Simulation summary

| formula | functional | remark | adsorption energy at the step foot, relative to the free atom (negative = bound) [eV] |
|---|---|---|---|
| lone Cu adatom at a square-microfaceted A step on Ru(0001) | r2SCAN+rVV10 | this method missed its lab check on metal adatoms; the slab's magnetism may be an artefact | -4.418 |
| isolated Ir adatom at an Ru-alloyed A-type step edge on Ir(111) (Ru in alternate edge sites) | DFT (PBEsol) | the same calculation in r2SCAN+rVV10 missed its lab check on metal adatoms; the added element's arrangement is assumed | -7.896 |
| Cu adatom at a close-packed step edge on Cu(100) | r2SCAN+rVV10 | this method missed its lab check on metal adatoms | -3.867 |
| single Mo adatom at an Bi-substituted close-packed step of Mo(110), with every second edge atom replaced by Bi | r2SCAN+rVV10 | this method missed its lab check on metal adatoms; the adatom is metastable, as it's lower once it enters or rearranges the surface; the slab's magnetism may be an artefact; the added element's arrangement is assumed | -5.020 |
| isolated Rh adatom at an Si-alloyed A-type step edge on Rh(111) (Si in alternate edge sites) | r2SCAN+rVV10 | this method missed its lab check on metal adatoms; the adatom is metastable, as it's lower once it enters or rearranges the surface; the slab's magnetism may be an artefact; the added element's arrangement is assumed | -5.523 |
| isolated cobalt adatom at an A step on Co(0001) | r2SCAN+rVV10 | this method missed its lab check on metal adatoms | -4.560 |